DFT results

We ran r2SCAN meta-GGA on HfNb₂C₂ (space group Immm) and found that its density ρ is 9.28 g/cc, its decomposition energy ΔEd (compound minus competing phases) is 45 meV per atom, its atomisation energy per atom is 7.63 eV atom⁻¹ and its total DOS at the Fermi energy is 0.27 per eV per atom.